When LiHF2 [R-3m] is calculated with r2SCAN, the energy spacing of the two uppermost valence bands is 0.00 eV.